{"compound": "ZnCl2* → ZnCl* + Cl* on Rh(111) precovered with 11.9 Zn/nm²", "system": "A = 1.01 nm²", "method": "harmonic transition-state theory on optB88-vdW//rev-vdW-DF2", "remark": "the same calculation in rev-vdW-DF2 missed its lab check on clean surfaces' barriers; the surface itself rearranges; the layer rearranges into a higher form than its reference, and a lower one may exist", "300 °C reverse rate constant per site at unit coverages, log10(k/s⁻¹)": 10.9}
{"compound": "Mg_Al substitutional defect at the 180° DW on (10-10) in wz-AlN", "system": "zigzag IDB*, -2% biaxial strain perpendicular to c, q = -1, 92 Å² of wall per defect", "method": "r2SCAN+rVV10", "minimum bond length at Mg in the minimum-energy configuration at the domain wall [angstrom]": 1.99, "Bader charge of Mg at its most stable site at the domain wall [e]": 1.69, "shortest bond distance around Mg in the more stable domain [angstrom]": 1.99, "QTAIM (Bader) net charge of Mg in its favored domain [e]": 1.69}
{"compound": "amorphous In-Ga-Zn oxide (In:Ga:Zn = 4:1:1)", "system": "In atom (neighbours O at 2.02, 2.12, 2.25 and 2.43 Å; H at 1.80 Å; nearest metal In at 3.27 Å; 1.8 Å from the defect) at an O vacancy holding one H (charge 0; as H on metal; the missing O was bonded to 3 In and 1 Ga; nearest metals In at 2.1 Å, In at 2.4 Å, Ga at 2.6 Å, In at 3.0 Å and In at 3.0 Å)", "method": "LAK on r2SCAN geometries", "remark": "not checked against measurements; a learned potential made the glass; the isotropic part lacks core polarization; this form is never the stable one in HSE06", "Fermi contact term for ¹¹⁵In [MHz]": 117, "¹¹⁵In HFCC (smallest-magnitude principal component) [MHz]": 110, "¹¹⁵In A-tensor principal value (middle by absolute value) [MHz]": 110, "principal value of A(¹¹⁵In) with the largest magnitude [MHz]": 130}
{"compound": "Mo(110) (clean surface)", "system": "reaction Ru(tmm)(CO)3 → Ru(tmm)(CO)2* + CO* (Ru(tmm)(CO)3 = tricarbonyl(trimethylenemethane)ruthenium) at a full inhibitor layer of butanal (bound by butanal → C4H7O* + ½ H2; 5.9 per nm²), less one molecule per cell,, supercell area of 1.54 nm²", "method": "r2SCAN+rVV10", "remark": "not checked against measurements; from a constrained structure, not a true saddle; the inhibitors move aside, over an unknown barrier; the top may be a constrained point on the way into the layer", "ΔE‡ relative to the separated reactants [eV]": 1.78, "ΔETS, inhibited minus uninhibited surface, each at its best site [eV]": 7.13}
{"compound": "YPb3", "space_group": "Pm-3m", "system": "r²SCAN geometry", "method": "r2SCAN", "average Fermi velocity [×10⁵ m/s]": 10.1}
{"compound": "AlHCl2 adsorbed on Ni(111)", "method": "rev-vdW-DF2", "remark": "this method missed its lab check on binding energies; some starts fell apart, so it may be short-lived", "harmonic Gibbs free energy of adsorption at 10 Pa and 200 °C [eV]": -0.49, "harmonic Gibbs free energy of adsorption at 10 Pa and 300 °C [eV]": -0.25, "harmonic Gibbs free energy of adsorption at 10 Pa and 400 °C [eV]": 0.00}
{"compound": "W(110) (clean surface)", "system": "reaction C4H12NSi* + H2 → C4H13NSi + H* at a full inhibitor layer of bis(dimethylamino)dimethylsilane (bound by SiMe2(NMe2)2 → SiC4H12N* + C2H6N*; 1.3 per nm²), at a gas pressure of 10 Pa, in a 1.48 nm² simulation cell", "method": "transition-state theory on r2SCAN+rVV10", "remark": "this method missed its lab check on layers' densities and losses; the products lie above the transition state; the saddle covers only an earlier part of the step; the saddle may be that of another motion", "Arrhenius activation energy referenced to the adsorbed state at 250 °C [eV]": 0.19, "log10(A / s⁻¹) for the reaction from the adsorbed state at 250 °C": 10.0, "base-10 logarithm of the unimolecular rate constant from the adsorbed state in s⁻¹ at 250 °C": 8.1, "lg of the reactive collision probability at the surface at 250 °C": -10.2}
{"compound": "In2O3(111) (bixbyite, hydroxylated, 3.4 bridging OH/nm²)", "system": "band of the rock of CH3 bonded to Si (mixed with the antisymmetric Si-C stretch of CH3 bonded to Si; the 3rd highest in wavenumber of 3 such; 3 modes per cell) at the reacting site after the step O-H* + SiMe3(NMe2) → O-SiMe3* + HNMe2, simulation cell of 1.8 nm²", "method": "PBEsol", "remark": "not checked against measurements; the product may have lower forms; rough, from few k-points", "integrated IR absorption intensity per cell, summed over both in-plane polarisations [km/mol]": 4.8}
{"compound": "low quartz (SiO2)", "system": "Pt on the Si site, μ_tot(q = 0) = 2 μB, μ_tot(q = -1) = 1 μB", "method": "HSE06", "remark": "one vibration describes it poorly; such barriers missed their lab check, and real ones can be far lower", "ΔEb for h⁺ capture (Marcus), initial charge state -1 [eV]": 1.35}
{"compound": "gas-phase dissociative ionization e⁻ + SiCl(NMe2) → SiCl⁺ + NMe2 + 2 e⁻", "method": "CCSD(T)//ωB97X-D3(BJ)", "remark": "not checked against measurements", "thermochemical reaction threshold ΔE(0 K) [eV]": 11.39}
{"compound": "hydroxylated α-Al2O3(0001), with 15.3 bridging OH per nm²", "system": "band of the Mo-F stretch of F bonded to Mo (2 modes per cell) at the reacting site before the step O-MoF5* + H2O → O-MoF4(OH)* + HF (earlier: MoF6 binds at O-H and loses F as HF), 1.4 nm² cell", "method": "r2SCAN+rVV10", "remark": "such values missed their lab check in r2SCAN+rVV10", "mean harmonic wavenumber weighted by IR intensity [1/cm]": 690, "harmonic frequency ω of the deuterated analog (D for H) [1/cm]": 684}
{"compound": "wurtzite AlN with Ca on 8.33% of the cation sites and Hf on 8.33% of the cation sites", "system": "stress-free, one quasi-random Al40Ca4Hf4N48 cell", "method": "HSE06", "stiffened longitudinal acoustic velocity along c [km/s]": 8.86}
{"compound": "amorphous Si3N4, surface groups: 4.3 NH2/nm² + 4.3 NH/nm²", "system": "MoO2Cl2 adsorbed on a full inhibitor layer of 1,2,4-triazole (bound by triazole + NH2* → C2H2N3* + NH3; 3.4 per nm²), supercell area of 1.16 nm²", "method": "optB88-vdW//r2SCAN+rVV10", "remark": "not checked against measurements; one patch of a glass that a learned potential made; the slab has a lower form", "molecular adsorption energy (negative if bound) [eV]": -1.29}
{"compound": "a-InGaZnO (In:Ga:Zn = 2:2:1)", "system": "H atom (of a hydroxyl; nearest O at 0.986 and 1.69 Å; its O has Ga at 1.83 Å (which has 4 O), In at 2.18 Å (5 O)) at interstitial H (charge +1; as a hydroxyl; nearest metals Ga at 2.3 Å, Ga at 2.5 Å, Zn at 2.6 Å, In at 2.7 Å and Zn at 3.2 Å)", "method": "HSE06 on r2SCAN geometries", "remark": "such values missed their lab check, which had only other elements; a learned potential made the glass", "²H QCC (C_Q) [MHz]": 0.224, "quadrupolar asymmetry": 0.08}
{"compound": "wurtzite AlN with Be on 25% of the cation sites and Ge on 25% of the cation sites", "system": "stress-free, one quasi-random Al24Be12Ge12N48 cell, single domain", "method": "PBEsol", "remark": "not checked against measurements", "piezoelectric tensor component e33 [C/m2]": 1.05, "piezoelectric tensor component e31 [C/m2]": -0.41, "piezoelectric tensor component e15 [C/m2]": -0.24, "substrate-clamped piezoelectric coefficient (e31,f) [C/m2]": -0.67}
{"compound": "Cu on a Ru site at the Σ7 (321)[-111] symmetric tilt grain boundary of CsCl-structured RuAl", "system": "substitutional at a Ru site 2.1 Å from the GB plane, one solute per 1.00 nm²", "method": "r2SCAN", "remark": "not checked against measurements", "E_seg vs. substitutional solute in bulk RuAl (E_seg < 0: segregation favored) [eV]": -0.24}
{"compound": "W at a (11-23)[1-100] STGB in hcp Ru", "system": "substitutional (Ru replaced), solute loading 1.21 atoms per nm²", "method": "r2SCAN + Landauer transport", "remark": "this method missed its lab check on pure metals' clean boundaries; may not be converged", "solute-induced increase in specific grain boundary resistance [fΩ m²]": -0.005, "RA [fΩ m²]": 0.645, "average reflection probability R [%]": 52.9, "G/A (Landauer) [×10¹⁵ S/m²]": 0.8205}
{"compound": "HF-induced splitting of the Si–N bond in a water-solvated silicon nitride cluster (Si(NH2)2(OH)-N(SiH3)2)", "system": "with 3 extra explicit water molecules and 1 M etchant, via an associative route other than the lowest route identified", "method": "ωB97M-V/SMD//B3LYP-D4", "remark": "this method missed its lab check; ωB97M-V's Si-N barriers are far below those from measured etch rates", "Gibbs energy of activation at 25 °C taken as the largest increase from the reactants or any preceding minimum [kJ/mol]": 86.3}
{"compound": "p(2×2)-O/Ir(111) (0.25 ML, fcc hollow)", "system": "intact adsorbed ZrCl4, adsorbed at a surface density of 0.98 × 10¹⁴ per cm²", "method": "r2SCAN on r2SCAN+rVV10 geometries", "post-adsorption work function φ [eV]": 6.06}
{"compound": "a-InGaZnO4 (cooling rate 3 K/ps)", "system": "Ga atom (bonded to 4 O; 2.45 Å from the defect) at interstitial H (charge -1; as a hydroxyl; nearest metals Ga at 2.4 Å, Ga at 2.5 Å, Zn at 2.5 Å, Ga at 2.8 Å and In at 2.8 Å)", "method": "r2SCAN", "remark": "not checked against measurements; a learned potential made the glass; the structure isn't a minimum in HSE06; metals trap two of the electrons, and in HSE06 such forms are almost never as stable as charge +1; includes a lasting rearrangement of the glass; without the cell's charged background, about 0.2 eV higher per unit of positive charge; with the core hole its sign may differ", "ΔEB(Ga 1s, initial state) with respect to the pristine-film Ga average [eV]": -0.09, "ΔEB(Ga 1s, initial state) with respect to the same site in the defect-free cell [eV]": -0.31}
{"compound": "wet-etch step in which aqueous HF2⁻ cleaves the Ge-H bond of the Ge cluster model Ge(GeH3)2(OH)-H", "system": "3 additional explicit H₂O, etchant at 1 mol L⁻¹, associative reaction path", "method": "ωB97M-V/SMD//B3LYP-D4", "remark": "this method missed its lab check; ωB97M-V's barriers for Ge and SiGe are far above those from measured etch rates", "ΔE‡_elec(gas) contribution to ΔG‡ (25 °C) [kJ/mol]": -0.1, "continuum solvation component of the Gibbs free energy barrier at 25 °C [kJ/mol]": 57.7, "ZPE contribution to ΔG‡ at 25 °C [kJ/mol]": 3.4, "thermal enthalpy term ΔH‡_therm of the Gibbs energy of activation at 25 °C [kJ/mol]": 0.3, "entropic contribution (−TΔS‡) to the Gibbs free energy of activation at 25 °C [kJ/mol]": 55.0}
{"compound": "gaseous iodomethane (CH3I)", "system": "C atom (bonded to 3 H and I), isolated molecule", "method": "HSE06 ΔSCF on r2SCAN+rVV10 geometries", "C 1s XPS binding energy on the vacuum scale with single-line experimental calibration [eV]": 291.65, "ΔEB(C 1s) relative to C bound to 4 H in CH4(g) [eV]": 0.81}
{"compound": "GaAs", "space_group": "F-43m", "system": "in tension along [221], other stresses relaxed", "method": "r2SCAN", "elastic strain energy per atom under a tensile strain of 15% [meV atom⁻¹]": 157.6, "elastic strain energy per atom under a tensile strain of 17.5% [meV atom⁻¹]": 201.4, "elastic strain energy per atom under a tensile strain of 20% [meV atom⁻¹]": 245.0}
{"compound": "Cu", "space_group": "Fm-3m", "system": "Pt on Cu's site, 108-site supercell", "method": "r2SCAN", "Pt Bader charge [e]": -0.74, "shortest Pt-Cu interatomic distance [angstrom]": 2.57, "Pt off-site displacement [angstrom]": 0.00, "coordination number of Pt": 12, "Ω_rel [Å3]": 5.1, "isotropic part of the elastic dipole tensor [eV]": 5.2}